{"compound": "Ca3Zn2Ga", "space_group": "P4/mmm", "method": "DFT (PBEsol)", "lowest zone-center optical phonon frequency (negative if imaginary) [cm^-1]": 85.55}
{"compound": "MnCoPtAl", "space_group": "F4̄3m, cubic", "method": "SevenNet-0 (machine-learned potential)", "lowest zone-center optical phonon frequency (negative if imaginary) [cm^-1]": 93.18}
{"compound": "MoNi₃", "space_group": "P6₃/mmc, hexagonal", "method": "EAM (force field)", "lowest zone-center optical phonon frequency (negative if imaginary) [cm^-1]": -91.01}
{"compound": "CoAl₅", "space_group": "P3̄m1, trigonal", "method": "EAM (force field)", "lowest zone-center optical phonon frequency (negative if imaginary) [cm^-1]": 64.73}
{"compound": "CaLa₂Pt₂", "space_group": "P4/mbm, tetragonal", "method": "MACE-MPA-0 (machine-learned potential)", "lowest zone-center optical phonon frequency (negative if imaginary) [cm^-1]": 40.70}
{"compound": "NbRu₃Co₂Al₄", "space_group": "P4mm, tetragonal", "method": "r2SCAN meta-GGA", "lowest zone-center optical phonon frequency (negative if imaginary) [cm^-1]": 77.03}
{"compound": "Ta₈Nb₃", "space_group": "C2/m, monoclinic", "method": "DFT (PBEsol)", "lowest zone-center optical phonon frequency (negative if imaginary) [cm^-1]": 66.12}
{"compound": "PdPtGe", "space_group": "P3m1, trigonal", "method": "SevenNet-l3i5 (machine-learned potential)", "remark": "doubtful: it relaxed to a cell whose proportions differ from the given one's by over 8%", "lowest zone-center optical phonon frequency (negative if imaginary) [cm^-1]": 54.81}